Simulation summary

r²SCAN predicts that Ti4CAs2N (P-3m1) has a resistivity times mean free path along worst axis of 16.7 ×10⁻¹⁶ Ω m².

r²SCAN predicts that La6ZrO12 (R-3) has a resistivity times mean free path along worst axis of 143 ×10⁻¹⁶ Ω m² and a spin polarisation of current of -100 %.

r²SCAN predicts that Y6Ge3AsS2 (C2/m) has a resistivity times mean free path along worst axis of 46.6 ×10⁻¹⁶ Ω m².

r²SCAN predicts that LaPdPtSi2 (P4/nmm) has a resistivity times mean free path along worst axis of 40.4 ×10⁻¹⁶ Ω m².

r²SCAN gives V3Fe5B2 (P4/mbm) a resistivity times mean free path along worst axis of 69.9 ×10⁻¹⁶ Ω m² and a spin polarisation of current of 50 %.

r²SCAN predicts that Nb3Pd (Cmmm) has a resistivity times mean free path along worst axis of 13.8 ×10⁻¹⁶ Ω m².

r²SCAN predicts that Ta2NbIr3 (Imma) has a resistivity times mean free path along worst axis of 24.0 ×10⁻¹⁶ Ω m².

r²SCAN predicts that SrPt2AlSi (I-4m2) has a resistivity times mean free path along worst axis of 33.7 ×10⁻¹⁶ Ω m².

r²SCAN gives La3Rh3Ga8 (C2/m) a resistivity times mean free path along worst axis of 60.6 ×10⁻¹⁶ Ω m².

r²SCAN gives Mg4NiSn (Immm) a resistivity times mean free path along worst axis of 36.0 ×10⁻¹⁶ Ω m².

r²SCAN predicts that CoZr4S8 (C2/m) has a resistivity times mean free path along worst axis of 120 ×10⁻¹⁶ Ω m² and a spin polarisation of current of -16 %.

r²SCAN predicts that CaRh2Sb2 (C2/m) has a resistivity times mean free path along worst axis of 28.0 ×10⁻¹⁶ Ω m².

r²SCAN gives NbW2Fe9 (R-3m) a resistivity times mean free path along worst axis of 15.1 ×10⁻¹⁶ Ω m² and a spin polarisation of current of 29 %.

r²SCAN predicts that Mg5Ag4Ga (P4/mmm) has a resistivity times mean free path along worst axis of 12.5 ×10⁻¹⁶ Ω m².

r²SCAN gives Mg8Pt2Si (Immm) a resistivity times mean free path along worst axis of 18.5 ×10⁻¹⁶ Ω m².

r²SCAN gives TaNiPd6 (I4/mmm) a resistivity times mean free path along worst axis of 18.8 ×10⁻¹⁶ Ω m².

r²SCAN gives BaCa2Pd2 (C2/m) a resistivity times mean free path along worst axis of 31.3 ×10⁻¹⁶ Ω m².

r²SCAN predicts that La2AgAu3 (Fmmm) has a resistivity times mean free path along worst axis of 18.6 ×10⁻¹⁶ Ω m².

r²SCAN gives LiHoSn (P63mc) a resistivity times mean free path along worst axis of 70.4 ×10⁻¹⁶ Ω m².

r²SCAN predicts that Y4Rh3Pd (P4/mmm) has a resistivity times mean free path along worst axis of 15.7 ×10⁻¹⁶ Ω m².

r²SCAN gives Y11Cu4Al9 (Cmmm) a resistivity times mean free path along worst axis of 51.1 ×10⁻¹⁶ Ω m².

r²SCAN predicts that V3Cr2Fe (P4/mmm) has a resistivity times mean free path along worst axis of 15.2 ×10⁻¹⁶ Ω m² and a spin polarisation of current of -33 %.

r²SCAN predicts that Ba2Au3Ga4Bi (P-4m2) has a resistivity times mean free path along worst axis of 76.1 ×10⁻¹⁶ Ω m².

r²SCAN predicts that NiRhPt2 (I4/mmm) has a resistivity times mean free path along worst axis of 9.77 ×10⁻¹⁶ Ω m² and a spin polarisation of current of -7 %.